DFT results

With DFT-r2SCAN, we obtain for BaBr2Cl4 in I4/mmm a ΔE_f of -1.3 eV per atom.
With DFT-HSE06, we obtain for ScC2O3 in C2/m a computed band gap of 3.1 eV.